Calculated properties

| Crystal | Symmetry | Functional | Result |
|---|---|---|---|
| BiGaSb2S6 | R3m, rhombohedral | r2SCAN+D3(BJ) | volume per atom 23.2 Å3/atom |
| Cs2MgIBr3 | Immm, orthorhombic | r²SCAN | relative permittivity ε_r (electronic contribution, averaged over directions) 2.872; mean long-wavelength refractive index 1.695 |